Calculated properties

Task: estimate the LDA result for Ga$_{2}$AuRh$_{4}$Fe [No. 123] ((001) in-plane biaxial strain of -1.5%).
Answer: N(E) within ~0.2 eV of E$_{F}$ 0.732 states/eV per atom, spin polarisation of the electronic states near the Fermi level 14.54 %, largest on-site spin moment 2.886 μ_B, magnetocrystalline anisotropy energy (positive for an easy axis) 0.120 meV per atom, MAE density (easy axis if positive) 1.435 MJ/m³ and M$_{orb}$ for the most magnetic atomic species 0.075 μ_B

Task: estimate the HSE06 result for In$_{4}$NPBi$_{2}$ [No. 156].
Answer: N(E) within ~0.2 eV of E$_{F}$ 0.317 states/eV per atom

Q: What does PBEsol give for L12 Pt$_{3}$Fe [No. 221] ((001) in-plane biaxial strain of +0.8%) (remark: not the ground state)?
A: The N(E) within ~0.2 eV of E$_{F}$ is 1.197 states/eV per atom, the ⟨v$_{F}$⟩ is 3.030 10⁵ m/s, the spin polarisation of the electronic states near the Fermi level is -42.26 %, the largest on-site spin moment is 3.205 μ_B, the energy relative to the unstrained structure is 1.784 meV per atom and the half-trace of the in-plane stress tensor (compression negative) is 2.491 GPa.
In the lab, unstrained Pt3Fe (Cu3Au type, Pm-3m) shows an ordered moment of 3.3 μB (for Fe, 0 K, saturation moment).

Task: estimate the r2SCAN+SOC result for InGe$_{2}$Te$_{3}$ [No. 71].
Answer: N(E) within ~0.2 eV of E$_{F}$ 0.335 states/eV per atom

Q: What does r2SCAN give for InLaCa$_{2}$Si [No. 107] ((001) in-plane biaxial strain of -1%)?
A: The N(E) within ~0.2 eV of E$_{F}$ is 0.930 states/eV per atom, the energy relative to the unstrained structure is 1.510 meV per atom and the half-trace of the in-plane stress tensor (compression negative) is -0.809 GPa.

Task: estimate the HSE03 result for CoRuVSi$_{3}$ [No. 25].
Answer: N(E) within ~0.2 eV of E$_{F}$ 0.400 states/eV per atom

Q: What does HSE06 give for SnNiCu$_{2}$ [No. 160] (at 2.5 gigapascals)?
A: The N(E) within ~0.2 eV of E$_{F}$ is 0.309 states/eV per atom.

Q: What does HISS give for V$_{7}$Ta [No. 139] (at 12 gigapascals)?
A: The N(E) within ~0.2 eV of E$_{F}$ is 1.125 states/eV per atom.

Task: estimate the rev-vdW-DF2 result for VZrSe$_{4}$ [No. 10].
Answer: N(E) within ~0.2 eV of E$_{F}$ 0.539 states/eV per atom, spin polarisation of the electronic states near the Fermi level 70.74 % and largest on-site spin moment 1.168 μ_B

Q: What does TM give for Hf2Zr3N4 [P-3m1] (at 3 GPa)?
A: The N(E) within ~0.2 eV of E$_{F}$ is 0.433 states/eV per atom.

Q: What does r2SCAN give for CuCdGe2As4 [I-4]?
A: The N(E) within ~0.2 eV of E$_{F}$ is 0.462 states/eV per atom.

Task: estimate the PBEsol result for tetragonal CaVNO₂ [I4/mcm, tetragonal] (on the lattice of CaTaNO2).
Answer: N(E) within ~0.2 eV of E$_{F}$ 0.262 states/eV per atom

Q: What does r2SCAN+SOC give for ordered Sr$_{0.5}$Ca$_{0.5}$PdAl$_{2}$Si [No. 5]?
A: The N(E) within ~0.2 eV of E$_{F}$ is 0.267 states/eV per atom.

Task: estimate the PBEsol result for V$_{2}$NbP [No. 63] ((001) in-plane biaxial strain of -1%).
Answer: N(E) within ~0.2 eV of E$_{F}$ 0.606 states/eV per atom, energy relative to the unstrained structure 3.396 meV per atom and half-trace of the in-plane stress tensor (compression negative) -3.983 GPa

Task: estimate the PBEsol result for Tl2WF6 [P-3m1] (on the lattice of Tl2CrF6).
Answer: N(E) within ~0.2 eV of E$_{F}$ 1.690 states/eV per atom, single-crystal elastic constant C11 42.12 GPa, single-crystal elastic constant C12 67.29 GPa, single-crystal elastic constant C13 37.64 GPa, single-crystal elastic constant C33 41.99 GPa and single-crystal elastic constant C44 -10.94 GPa

Q: What does HSE06 give for ordered La$_{2}$Ru$_{2}$Al$_{0.5}$Ga$_{0.5}$ [No. 5]?
A: The N(E) within ~0.2 eV of E$_{F}$ is 0.308 states/eV per atom.